Simulation summary

Crystal & Case & Method & Remark & ⁷³Ge Fermi contact hyperfine interaction [MHz] & b(⁷³Ge) (hyperfine tensor with A∥ = a + 2b) [MHz] \\
\hline
zincblende Si$_{0.5}$Ge$_{0.5}$ & cadmium substituting for silicon, an ordered alloy, charge -1, spin 1/2, about Cs symmetry, nucleus: Ge with 4 Si at 2.40 to 2.41 Å, 3.79 Å from the atom with the most spin, mean of 2 alike & r2SCAN on HSE06 geometries & sensitive to the k-mesh; the isotropic part lacks core polarization & -7.94 & -2.12 \\
Ge (germanium) & vacancy–arsenic defect pair (V$_{\mathrm{Ge}}$–As$_{\mathrm{Ge}}$), at the measured lattice, charge 0, spin 1/2, about Cs symmetry, nucleus: Ge with 4 Ge at 2.44 to 2.49 Å, 5.85 Å from the atom with the most spin, mean of 2 alike & r2SCAN on HSE06 geometries & probably depends on the cell's size; sensitive to the k-mesh; rough, as it's sensitive to the k-mesh; the isotropic part lacks core polarization & -9.96 & -2.20 \\